Calculated properties

NbPdGe in #62 was studied in r2SCAN, where its electrons per atom (filled shells, Nb 4d) equals 4.3, its band centre from the Fermi level (filled shells, Nb 4d) equals -2.41 eV, its electrons per atom (filled shells, Pd 4d) equals 9.2, its band centre from the Fermi level (filled shells, Pd 4d) equals -4.06 eV, its electrons per atom (filled shells, Ge 4s) equals 1.3 and its band centre from the Fermi level (filled shells, Ge 4s) equals -9.88 eV.